Calculated properties

ScW2B4 (Immm) | r2SCAN+rVV10+SOC | formation energy: -0.67 eV per atom